| Formula | Symmetry | System | Theory | Remark | Result |
|---|---|---|---|---|---|
| ordered Ge$_{0.25}$Si$_{0.75}$O$_2$ | Immm | - | LDA | - | m$_h$* (harmonic average over directions) 1.232 m_0 |
| MgCd2ZnS4 | Cm | on the lattice of MgCd2ZnSe4 | optB88-vdW | - | m$_h$* (harmonic average over directions) 0.373 m_0 |
| Sr4Hf3O10 | I4/mmm | - | r2SCAN | - | m$_h$* (harmonic average over directions) 1.429 m_0 |
| ScNbO$_4$ | P$\bar{4}$m2 | at 2 GPa | LDA | - | m$_h$* (harmonic average over directions) 1.214 m_0 |
| ScGe$_2$SbTe$_5$ | P3m1 | -0.75% biaxial strain in the (0001) plane | rev-vdW-DF2 | - | m$_h$* (harmonic average over directions) 0.127 m_0; E$_{strain}$ 0.901 meV per atom; ⟨σ$_∥$⟩ (tension positive) -0.636 GPa |
| ZrHf$_2$S$_6$ | P$\bar{3}$m1 | - | r2SCAN | - | m$_h$* (harmonic average over directions) 0.756 m_0 |
| Ca$_2$AlTaO$_6$ | P4/mmm | - | PBE | doubtful | m$_h$* (harmonic average over directions) 1.196 m_0 |
| SrPbCl$_4$ | R$\bar{3}$m | - | PBEsol | doubtful | m$_h$* (harmonic average over directions) 1.276 m_0 |
| BP | P$\bar{6}$m2 | +2% biaxial strain in the (0001) plane | GFN1-xTB (tight binding) | - | m$_h$* (harmonic average over directions) 0.330 m_0; E$_{strain}$ 20.98 meV per atom; ⟨σ$_∥$⟩ (tension positive) 10.06 GPa |
| RbLaS2 | R-3m | +1.6% uniaxial strain along [0001] | r2SCAN | - | m$_h$* (harmonic average over directions) 0.750 m_0 |
| TaNbO$_5$ | P2/m | -1.5% biaxial strain in the (010) plane, other dimensions held | PBEsol | - | m$_h$* (harmonic average over directions) 1.744 m_0; E$_{strain}$ 9.868 meV per atom; ⟨σ$_∥$⟩ (tension positive) -8.543 GPa |
| SrTaSbO$_6$ | F$\bar{4}$3m | - | PBEsol | doubtful | m$_h$* (harmonic average over directions) 1.408 m_0 |
| Mg$_3$Al$_2$N$_4$ | C2/c | - | revTPSS | doubtful | m$_h$* (harmonic average over directions) 0.702 m_0 |
| SrPbSn$_2$O$_6$ | Pmn2$_1$ | - | PBE | - | m$_h$* (harmonic average over directions) 1.620 m_0 |
| ordered Hf$_{0.5}$Zr$_{0.25}$Ti$_{0.25}$O$_2$ | P2 | +0.8% uniaxial strain along [001] | PBE | doubtful | m$_h$* (harmonic average over directions) 3.049 m_0 |
| Cd$_4$Zn$_2$SSe$_5$ | P3m1 | -1.5% biaxial strain in the (0001) plane, other dimensions held | LAK | - | m$_h$* (harmonic average over directions) 0.438 m_0 |
| Zn6MoWN8 | Pm | +0.5% biaxial strain in the (010) plane | r2SCAN | - | m$_h$* (harmonic average over directions) 1.412 m_0; E$_{strain}$ 0.483 meV per atom; ⟨σ$_∥$⟩ (tension positive) 1.257 GPa |
| MgLu$_2$O$_4$ | I4/mmm | - | PBE | doubtful | m$_h$* (harmonic average over directions) 1.305 m_0 |
| α-Li$_2$O | - | at 3 GPa | GLLB-SC | - | m$_h$* (harmonic average over directions) 1.663 m_0 |
| Ge$_2$SbAsTe$_5$ | P3m1 | - | rev-vdW-DF2 | doubtful: the gap is so narrow that the bands may be inverted | m$_h$* (harmonic average over directions) 0.039 m_0 |
| ordered GaAs$_{0.75}$P$_{0.25}$ | P$\bar{4}$3m | - | r2SCAN | - | m$_h$* (harmonic average over directions) 0.147 m_0 |
| PbSi$_2$N$_4$ | P2$_1$/m | - | PBEsol | doubtful | m$_h$* (harmonic average over directions) 1.565 m_0 |
| ScCuTi$_2$O$_6$ | I$\bar{4}$2m | - | r2SCAN | doubtful | m$_h$* (harmonic average over directions) 4.575 m_0 |
| cubic double perovskite Cs$_2$AgInBr$_6$ | - | - | r2SCAN | doubtful | m$_h$* (harmonic average over directions) 0.525 m_0 |